Ru4YP12 (Im-3, #204), substitutional chlorine on the phosphorus site (Cl_P), on 1 of 24 sublattice sites | hybrid DFT (HSE06) (remark: doubtful: it includes the strain energy of another functional's geometry) | substitution energy: 0.75 eV
Mg3Rh2PdIn3 (P-62m), Cu substituting for Rh, 1 in 6 | hybrid DFT (HSE06) | substitution energy: 1.29 eV
TaNb2Al (P4/mmm), Zr substituting for Ta, 1 in 8 | DFT (r2SCAN) | substitution energy: 0.40 eV
K2SiP2 (Ibam, #72), substitutional germanium on the silicon site (Ge_Si), on 1 of 6 sublattice sites | DFT (r2SCAN) | substitution energy: 0.62 eV
TiMn3Ir2Al2 (P-4m2), V substituting for Ti, 1 in 4 | DFT (r2SCAN) (remark: doubtful: it includes the strain energy of another functional's geometry) | substitution energy: 0.68 eV
Cd3Zn5S4Te4 (P3m1), Sb substituting for Te (site 4 of 4), 1 in 12 | vdW-DF2 (remark: doubtful: it includes the strain energy of another functional's geometry) | substitution energy: 1.15 eV
Tl2NaKBr4 (P2/m, #10), substitutional indium on the thallium site (In_Tl) (site 1 of 2), on 1 of 8 sublattice sites | hybrid DFT (HSE06) (remark: doubtful: it includes the strain energy of another functional's geometry) | substitution energy: 0.50 eV
Pd6VTa (P4/mmm, #123), substitutional hafnium on the tantalum site (Hf_Ta), on 1 of 4 sublattice sites | PET-OMat-S (machine-learned potential) | substitution energy: -1.69 eV